Simulation summary

Task: estimate the rigid-ion Morse (force field) result for Sr2ZrSnO6 (P4/mcc).
Answer: largest normal-mode wavenumber at the simulation cell's Brillouin-zone center 927.5 cm^-1 and energy difference ΔE with respect to the I4/m ordered configuration 1.501 meV per atom

Q: What does MACE-MPA-0 (machine-learned potential) give for NbTaLi2O6 (C2/c, #15)?
A: The largest normal-mode wavenumber at the simulation cell's Brillouin-zone center is 726.0 cm^-1 and the energy difference ΔE with respect to the C2 ordered configuration is 0.000 meV per atom.

Q: What does PET-OMAD-S (machine-learned potential) give for MoTaN2 (P3m1, #156)?
A: The largest normal-mode wavenumber at the simulation cell's Brillouin-zone center is 614.1 cm^-1.